HSE06 hybrid DFT gives AlAsO4 in P3121 (+1.5% biaxial strain in the (0001) plane) (remark: without LO-TO splitting) a highest-frequency Γ mode without LO–TO splitting of 1048 cm-1.
rVV10 gives NbPt₂Se₃Te₃ in P3m1 a single-crystal elastic constant C33 of 39.10 GPa, a single-crystal elastic constant C44 of 19.63 GPa and a ν_VRH of 0.266.
GGA-PBEsol predicts that Na₂CuPS₄ in I4̄2m has a wavenumber of the lowest-lying optical phonon at the Brillouin zone centre (negative if imaginary) of 73.35 cm-1, an average ε_∞ of 5.633 and a long-wavelength refractive index n_∞ averaged over polarisation directions of 2.373.
vdW-DF-cx gives Hf₅Co₃ in P4/mmm a formation enthalpy of -0.31 eV/atom.
rev-vdW-DF2 gives In₃GaAl₂N₆ in P3m1 (+2.4% (0001) biaxial strain) a calculated band gap of 0.43 eV.
r2SCAN+SOC gives Y₂HfTi₃Ir₄ in C222 (+0.8% [100] uniaxial strain) a N(E) within ~0.2 eV of E_F of 0.889 states/eV per atom, an E(ε) − E(0) of 0.455 meV atom⁻¹ and a uniaxial stress (tension positive) of 1.076 GPa.
GGA-PBEsol predicts that Ba₂Mg₄P₂SbAs in I4mm has a harmonic mean of the directional hole effective masses of 0.443 m_e, a single-crystal elastic constant C11 of 78.37 GPa, a single-crystal elastic constant C12 of 16.03 GPa, a single-crystal elastic constant C13 of 27.40 GPa and a single-crystal elastic constant C33 of 55.94 GPa.
MACE-MPA-0 (machine-learned potential) gives TaVGe in P6̄2m a volume of 15.2 A^3/atom.